First-principles data

Task: estimate the optB88-vdW result for SiSn (space group R-3m).
Answer: elastic constant C13 26.95 GPa, elastic constant C33 101.6 GPa, elastic constant C44 27.03 GPa, Voigt-Reuss-Hill Poisson ratio ν_VRH 0.273, H_V (empirical estimate) 3.737 GPa and longitudinal wave velocity of the polycrystalline aggregate 4.288 km s⁻¹

Q: What does LDA give for Al2AsSb (space group R3m, No. 160)?
A: The elastic constant C13 is 34.07 GPa, the elastic constant C33 is 126.8 GPa and the elastic constant C44 is 30.84 GPa.

Q: What does PBE give for ScInN2 (space group P-3m1, No. 164)?
A: The elastic constant C13 is 86.77 GPa, the elastic constant C33 is 357.0 GPa, the elastic constant C44 is 98.06 GPa, the Voigt-Reuss-Hill Poisson ratio ν_VRH is 0.237, the longitudinal wave velocity of the polycrystalline aggregate is 7.223 km s⁻¹ and the isotropic aggregate V_S is 4.240 km s⁻¹.

Q: What does PBEsol give for Y2ScInN4 (space group R3m, No. 160)?
A: The elastic constant C13 is 95.24 GPa, the elastic constant C33 is 340.1 GPa and the elastic constant C44 is 95.38 GPa.

Task: estimate the GFN1-xTB (tight binding) result for PbSi5C6 (space group P3m1).
Answer: elastic constant C13 77.58 GPa, elastic constant C33 405.2 GPa and elastic constant C44 94.51 GPa

Task: estimate the LDA result for AuAlO2 (space group R-3m, No. 166).
Answer: elastic constant C13 117.1 GPa, elastic constant C33 552.1 GPa, elastic constant C44 35.91 GPa, Voigt-Reuss-Hill Poisson ratio ν_VRH 0.330, longitudinal wave velocity of the polycrystalline aggregate 5.665 km s⁻¹ and isotropic aggregate V_S 2.854 km s⁻¹

Task: estimate the PBEsol result for GeSnS4 (space group I-4, No. 82).
Answer: elastic constant C13 19.21 GPa, elastic constant C33 32.87 GPa, elastic constant C44 18.75 GPa, Voigt-Reuss-Hill Poisson ratio ν_VRH 0.248, longitudinal wave velocity of the polycrystalline aggregate 2.953 km s⁻¹ and isotropic aggregate V_S 1.710 km s⁻¹

Q: What does PBEsol give for InGaAlP3 (space group P3m1)?
A: The elastic constant C13 is 41.92 GPa, the elastic constant C33 is 156.9 GPa, the elastic constant C44 is 36.85 GPa, the Voigt-Reuss-Hill Poisson ratio ν_VRH is 0.272, the H_V (empirical estimate) is 6.345 GPa and the longitudinal wave velocity of the polycrystalline aggregate is 5.905 km s⁻¹.